Simulation summary

| crystal | symmetry | case | theory | density of states N(E) averaged over approximately EF ± 0.4 eV [states/eV per atom] |
|---|---|---|---|---|
| V3BC | Cmcm | - | MVS | 0.408 |
| RhPdIn2 | #123 | neutral Pd-on-In antisite defect (Pd_In), 32-atom simulation cell | HSE06 | 0.324 |